[DD-RSH-CAM with spin-orbit coupling] orthorhombic Ge1 Hf1 Na2 O5 (No. 36): computed smallest vertical gap relative to the band gap Eg, both from DD-RSH-CAM = 0.04 eV
[DD-RSH-CAM with spin-orbit coupling] monoclinic Cd3 I5 (No. 12): computed smallest vertical gap relative to the band gap Eg, both from DD-RSH-CAM = 0.11 eV
[DD-RSH-CAM with spin-orbit coupling] hexagonal C1 Mg1 N1 Re1 (No. 186): computed smallest vertical gap relative to the band gap Eg, both from DD-RSH-CAM = 1.53 eV
[DD-RSH-CAM with spin-orbit coupling] BaZn(PO4)F (P21/c): computed smallest vertical gap relative to the band gap Eg, both from DD-RSH-CAM = 0.00 eV